Computed values

With binary-encounter-Bethe (BEB) theory on Hartree-Fock orbitals with an ωB97M-V threshold, we obtain for gaseous HfCl2(OMe) (name: dichloro(methoxo)hafnium) (remark: not checked against measurements; Hartree-Fock's electronic state may differ from DFT's) a total cross section for ionization by electron impact at 8 eV of 0.0972 Å², a total cross section for ionization by electron impact at 10 eV of 0.417 Å², a total cross section for ionization by electron impact at 12 eV of 0.691 Å², a total cross section for ionization by electron impact at 15 eV of 2.20 Å², a total cross section for ionization by electron impact at 20 eV of 5.49 Å² and a total cross section for ionization by electron impact at 30 eV of 9.94 Å².
Calculations on the reaction triazole* → triazole at a full inhibitor layer of 1,2,4-triazole (bound by triazole + OH* → C2H2N3* + H2O; 2.7 per nm²) on a-Al2O3 with a surface OH coverage of 7.2 per nm² (1.11 nm² cell) with rev-vdW-DF2//r2SCAN+rVV10 (remark: r2SCAN+rVV10 missed its lab check on layers' densities and losses; one patch of a glass that a learned potential made; the slab has a lower form) yield a ΔE_rxn to the adsorbed products of 0.66 eV, a reaction energy after desorption of the gaseous product of 1.79 eV and a product desorption energy of 1.14 eV.
With ωB97M-V//ωB97X-D3(BJ), we obtain for the gas-phase ion-pair process e⁻ + GeCl(OH)2 → GeCl(OH)⁺ + OH⁻ + e⁻ (remark: not checked against measurements) a thermodynamic threshold (T = 0 K) of 10.30 eV.
With RPBE, we obtain for a regular Si-N bond near the interface of Si3N4 on Si(001) (0.5 Å into the Si from interface 1, total charge 0, reaction: Si-N + H2O → Si-OH + H-N) (remark: one path at one site in one model; not checked against measurements) a transition-state energy relative to the isolated neutral site and gas-phase H2O of 1.43 eV and an energy of the final state with respect to the neutral site plus free H2O of 0.92 eV.
With scalar-relativistic r2SCAN, we obtain for a pair of neutral Li and Bi atoms in vacuum (lowest electronic state found, positive if the Bi end is positive) a dipole moment μ at an interatomic distance of 1.5 Å of -1.71 D, a dipole moment μ at an interatomic distance of 1.6 Å of -3.08 D, a dipole moment μ at an interatomic distance of 1.8 Å of -3.73 D, a dipole moment μ at an interatomic distance of 2 Å of -4.96 D, a dipole moment μ at an interatomic distance of 2.2 Å of -5.34 D and a dipole moment μ at an interatomic distance of 2.4 Å of -5.67 D.
With HSE, we obtain for Ta on In's site in In3AlAs4 (space group P-43m) (an ordered alloy) an emission FWHM at room temperature for electron capture in charge state +2 of 0.18 eV.
With harmonic transition-state theory on r2SCAN+rVV10//rev-vdW-DF2, we obtain for Cl loss from SiCl2* to give SiCl* and Cl* on the Si-terminated (10-11) facet of hexagonal-phase MoSi2 (remark: the same calculation in rev-vdW-DF2 missed its lab check on barriers; the saddle has no imaginary mode on a rigid slab; the surface itself rearranges) a log10(k_f/s⁻¹) at 200 °C of 9.6, a log10(k_f/s⁻¹) at 300 °C of 10.0, a log10(k_f/s⁻¹) at 400 °C of 10.3, a common logarithm of the rate constant of the back reaction in s⁻¹ per site, at 300 °C and unit coverages of 5.2 and a log10 of the probability of reaction per surface impingement from the gas at 300 °C of 0.0.
With optB88-vdW//rev-vdW-DF2, we obtain for SiCl(CH3)3 on Mo(110) (remark: the same calculation in rev-vdW-DF2 missed its lab check) a surface binding energy of the adsorbate, E_b (negative if bound) of -0.77 eV and a formation energy referenced to gas-phase CH4, SiH4, HCl and H2 of -1.15 eV.